Computed values

Calculations on AsNF8 (space group P1) with r2SCAN+D4 yield a density of 2.82 g cm⁻³ and an energy above the convex hull of competing phases of 5 meV atom⁻¹.

Calculations on Y2MgCoO6 (yttrium magnesium cobalt oxide) (space group P2_1/c) with r2SCAN+U yield a density of 5.54 g cm⁻³ and an energy above the convex hull of competing phases of 16 meV atom⁻¹.

Calculations on CsAgAu2S2 (cesium silver gold sulfide) (space group Cmcm) with r2SCAN+rVV10 yield a density of 6.71 g cm⁻³ and an energy above the convex hull of competing phases of 71 meV atom⁻¹.

Calculations on V6O5F2 (space group R-3m) with r2SCAN+U+rVV10 yield a density of 5.21 g cm⁻³.

Calculations on intermetallic KSr2Au3Bi3 (space group P6_3/mcm) with r²SCAN yield a density of 8.47 g cm⁻³, an energy above the convex hull of competing phases of 8 meV atom⁻¹, a cohesion energy of 3.08 eV per atom and a density of states at the Fermi level of 0.16 per eV per atom.

Calculations on Tl10Hg3Cl16 (thallium mercury chloride) (space group I4/m) with r2SCAN+rVV10 yield a density of 6.52 g cm⁻³, an energy above the convex hull of competing phases of 9 meV atom⁻¹ and a cohesion energy of 2.72 eV per atom.

Calculations on BaCa3As2O (space group I4mm) with r2SCAN+rVV10 yield a density of 4.07 g cm⁻³, an energy above the convex hull of competing phases of 13 meV atom⁻¹ and a cohesion energy of 4.52 eV per atom.

With r²SCAN, we obtain for Bi2CoCrO6 (bismuth cobalt chromium oxide) (space group R3) a density of 9.02 g cm⁻³, an energy above the convex hull of competing phases of 69 meV atom⁻¹ and a cohesion energy of 4.51 eV per atom.

With GGA-PBE, we obtain for BaRh4P12 (space group Im-3) a density of 5.61 g cm⁻³, an energy above the convex hull of competing phases of 32 meV atom⁻¹, a cohesion energy of 4.57 eV per atom and a density of states at the Fermi level of 0.44 per eV per atom.

Calculations on ZrAuZn (space group P63/mmc) with r²SCAN yield a density of 11.17 g cm⁻³, an energy above the convex hull of competing phases of -12 meV atom⁻¹, a cohesion energy of 4.04 eV per atom and a density of states at the Fermi level of 0.45 per eV per atom.

With r²SCAN, we obtain for BiSnSbO6 (space group P6_322) a density of 7.25 g cm⁻³ and a cohesion energy of 4.37 eV per atom.

When Ca2Si (Pnma) is measured, the density is 2.17 g/cm³ (PbCl2 type). Calculations on orthorhombic Ca2Si (space group Pnma) with GGA-PBEsol yield a density of 2.25 g cm⁻³.

With r2SCAN+rVV10, we obtain for Ti3Se3SBr4 (space group Pm) a density of 4.49 g cm⁻³ and a cohesion energy of 4.22 eV per atom.

Calculations on KYbV2O7 (potassium ytterbium vanadium oxide) (space group C2) with r²SCAN yield a density of 4.19 g cm⁻³, an energy above the convex hull of competing phases of 24 meV atom⁻¹ and a cohesion energy of 5.72 eV per atom.

Calculations on Cs3Fe2Cl9 (cesium iron chloride) (space group P6_3/mmc) with r2SCAN+rVV10 yield a density of 3.49 g cm⁻³, an energy above the convex hull of competing phases of -32 meV atom⁻¹ and a cohesion energy of 3.50 eV per atom.

In experiments on ZnMn2O4 (hetaerolite, I41/amd), the density is 5.18 g/cm³. Calculations on zinc manganite (ZnMn2O4) (space group Fddd) with r²SCAN yield a density of 5.28 g cm⁻³, an energy above the convex hull of competing phases of -29 meV atom⁻¹ and a cohesion energy of 4.75 eV per atom.

Calculations on intermetallic VOs (space group Pm-3m) with r²SCAN yield a density of 14.69 g cm⁻³, an energy above the convex hull of competing phases of 13 meV atom⁻¹, a cohesion energy of 6.72 eV per atom and a density of states at the Fermi level of 0.76 per eV per atom.

With r2SCAN+rVV10, we obtain for Tl2Hg3Ge2Se8 (space group C2) a density of 6.95 g cm⁻³, an energy above the convex hull of competing phases of -3 meV atom⁻¹ and a cohesion energy of 2.79 eV per atom.

Calculations on K2NaSb (potassium sodium antimonide) (space group P6_3/mmc) with r2SCAN+rVV10 yield a density of 2.51 g cm⁻³, an energy above the convex hull of competing phases of -12 meV atom⁻¹ and a cohesion energy of 2.02 eV per atom.

With r²SCAN, we obtain for CsH4F5 (space group I4_1/a) a density of 2.49 g cm⁻³, an energy above the convex hull of competing phases of -2 meV atom⁻¹ and a cohesion energy of 3.44 eV per atom.

Calculations on LiBe(SO4)F (space group Cc) with r²SCAN yield a density of 2.40 g cm⁻³ and a cohesion energy of 4.84 eV per atom.

With r²SCAN, we obtain for cation-ordered orthorhombic zinc titanium nitride a density of 4.90 g cm⁻³ and a cohesion energy of 5.00 eV per atom.

With r²SCAN, we obtain for YMgAl (space group Imma) a density of 3.42 g cm⁻³, an energy above the convex hull of competing phases of 45 meV atom⁻¹, a cohesion energy of 3.46 eV per atom and a density of states at the Fermi level of 0.63 per eV per atom.

Calculations on half-Heusler ZrNiBi with r²SCAN yield a density of 9.81 g cm⁻³, a cohesion energy of 4.58 eV per atom and a density of states at the Fermi level of 0.65 per eV per atom.